compound & space group & case & method & result & experiment \\
\hline
GaSi3Zr2 & Pmma & - & r²SCAN & D_calc 5.46 g/cm^3; cohesive energy 5.35 eV atom⁻¹; electronic density of states at the Fermi level N(EF) 0.257 per eV per atom & - \\
CdB14As4P12 & P-42m & - & PBEsol & D_calc 3.82 g/cm^3; decomposition energy (negative if stable) 35 meV per atom & - \\
Sc4Ge2AsSe & R-3m & no spin & r²SCAN & D_calc 4.78 g/cm^3; cohesive energy 4.92 eV atom⁻¹; electronic density of states at the Fermi level N(EF) 0.423 per eV per atom & - \\
Ge4InKS4Se6 & C222_1 & - & r2SCAN+rVV10 & D_calc 3.72 g/cm^3; decomposition energy (negative if stable) 8 meV per atom; cohesive energy 3.54 eV atom⁻¹ & - \\
Pt2As & I4/mmm & - & r²SCAN & D_calc 14.91 g/cm^3; decomposition energy (negative if stable) 134 meV per atom; cohesive energy 4.90 eV atom⁻¹; electronic density of states at the Fermi level N(EF) 0.32 per eV per atom & - \\
AsCo2NTh & Cmcm & - & r²SCAN & D_calc 10.06 g/cm^3; cohesive energy 5.43 eV atom⁻¹; electronic density of states at the Fermi level N(EF) 0.276 per eV per atom & - \\
Ba2HfO6Ta & Fm-3m & - & r²SCAN & D_calc 8.59 g/cm^3; decomposition energy (negative if stable) 37 meV per atom; cohesive energy 6.93 eV atom⁻¹; electronic density of states at the Fermi level N(EF) 0.21 per eV per atom & - \\
beta-tin tetraborate & - & - & r²SCAN & D_calc 4.44 g/cm^3; decomposition energy (negative if stable) -1 meV per atom; cohesive energy 6.36 eV atom⁻¹ & density = 4.44 g/cm³ (β, calculated from X-ray cell) \\
Ag2S & P212121 & - & HSE06 & D_calc 7.40 g/cm^3 & Ag2S (argentite/acanthite): density = 7.3 g/cm³ \\
B8Ga3MgO24Ru4 & R-3 & - & r²SCAN & D_calc 5.14 g/cm^3; decomposition energy (negative if stable) 46 meV per atom; cohesive energy 5.92 eV atom⁻¹; electronic density of states at the Fermi level N(EF) 0.17 per eV per atom & - \\
B6N6NaS6Ti12 & P-62m & - & r²SCAN & D_calc 4.03 g/cm^3; decomposition energy (negative if stable) 91 meV per atom; cohesive energy 6.04 eV atom⁻¹; electronic density of states at the Fermi level N(EF) 0.23 per eV per atom & - \\
AgPt3Sn4 & P-3m1 & - & r²SCAN & D_calc 11.49 g/cm^3; decomposition energy (negative if stable) 68 meV per atom; cohesive energy 4.52 eV atom⁻¹; electronic density of states at the Fermi level N(EF) 0.34 per eV per atom & - \\
Cr2VMo2O12 & Pbcn & - & r²SCAN & D_calc 3.44 g/cm^3; decomposition energy (negative if stable) 37 meV per atom; cohesive energy 5.56 eV atom⁻¹; electronic density of states at the Fermi level N(EF) 0.17 per eV per atom & - \\
Br2S2Ta & C2/m & - & r2SCAN+rVV10 & D_calc 5.57 g/cm^3; decomposition energy (negative if stable) 21 meV per atom; cohesive energy 4.44 eV atom⁻¹ & - \\
ZrSn2N4 & Imma & - & r2SCAN+rVV10 & D_calc 6.85 g/cm^3; decomposition energy (negative if stable) 84 meV per atom; cohesive energy 5.14 eV atom⁻¹ & - \\
AlCaLaSiTe2 & R-3m & - & r2SCAN+rVV10 & D_calc 4.52 g/cm^3; cohesive energy 4.47 eV atom⁻¹ & - \\
Ta2CCl & R-3m & - & r²SCAN & D_calc 11.06 g/cm^3; decomposition energy (negative if stable) 109 meV per atom; cohesive energy 7.10 eV atom⁻¹; electronic density of states at the Fermi level N(EF) 0.36 per eV per atom & - \\
Mg19OsS20 & R-3m & - & r2SCAN+rVV10 & D_calc 3.10 g/cm^3; decomposition energy (negative if stable) 55 meV per atom; cohesive energy 4.19 eV atom⁻¹ & - \\
Ti8Co15Si8 & F-43m & - & r²SCAN & D_calc 6.74 g/cm^3; decomposition energy (negative if stable) 16 meV per atom; cohesive energy 5.38 eV atom⁻¹; electronic density of states at the Fermi level N(EF) 0.29 per eV per atom & - \\
Cu3Ir2O24Pt3Ru4 & Cmmm & - & r²SCAN & D_calc 8.59 g/cm^3; decomposition energy (negative if stable) 10 meV per atom; cohesive energy 4.64 eV atom⁻¹; electronic density of states at the Fermi level N(EF) 0.42 per eV per atom & - \\
β-HfNBr & R-3m & - & r2SCAN+rVV10 & D_calc 8.23 g/cm^3; decomposition energy (negative if stable) -154 meV per atom; cohesive energy 6.29 eV atom⁻¹ & - \\
Al4Co3Ru & Im-3m & - & r²SCAN & D_calc 6.77 g/cm^3; decomposition energy (negative if stable) -2 meV per atom; cohesive energy 4.95 eV atom⁻¹; electronic density of states at the Fermi level N(EF) 0.22 per eV per atom & - \\
Al3Hg2NiPd3 & I4mm & - & r²SCAN & D_calc 10.28 g/cm^3; decomposition energy (negative if stable) 41 meV per atom; cohesive energy 3.78 eV atom⁻¹; electronic density of states at the Fermi level N(EF) 0.34 per eV per atom & - \\
La4Zn3Sb8 & I-42m & - & r2SCAN+rVV10 & D_calc 7.00 g/cm^3; decomposition energy (negative if stable) -3 meV per atom; cohesive energy 3.84 eV atom⁻¹; electronic density of states at the Fermi level N(EF) 0.21 per eV per atom & - \\
ordered Ta0.75Nb0.25O5As & P2_1 & - & r²SCAN & D_calc 4.95 g/cm^3; decomposition energy (negative if stable) 0 meV per atom; cohesive energy 5.72 eV atom⁻¹ & - \\
AlO3Pm & I4/mcm & - & r²SCAN & D_calc 7.00 g/cm^3; decomposition energy (negative if stable) 5 meV per atom & - \\
ordered Cs0.75K2.25B6O10Br & Cm & - & r²SCAN & D_calc 3.03 g/cm^3; decomposition energy (negative if stable) 10 meV per atom; cohesive energy 5.99 eV atom⁻¹ & - \\
Ga2Li4MgO8Sn & P4_32_12 & - & r²SCAN & D_calc 4.90 g/cm^3; decomposition energy (negative if stable) 32 meV per atom; cohesive energy 4.70 eV atom⁻¹ & - \\
Nb3Pb & P4/nmm & - & r²SCAN & D_calc 9.53 g/cm^3; cohesive energy 5.43 eV atom⁻¹; electronic density of states at the Fermi level N(EF) 0.823 per eV per atom & - \\
In2O7V2 & C2/m & - & r2SCAN+U & D_calc 5.02 g/cm^3 & - \\
CsRbTaVN4 & I-4 & - & r2SCAN+rVV10 & D_calc 5.60 g/cm^3; decomposition energy (negative if stable) 21 meV per atom; cohesive energy 5.30 eV atom⁻¹ & - \\
Cu2Cd5InS8 & P2 & - & r²SCAN & D_calc 4.74 g/cm^3; decomposition energy (negative if stable) 37 meV per atom; cohesive energy 3.12 eV atom⁻¹; electronic density of states at the Fermi level N(EF) 0.35 per eV per atom & - \\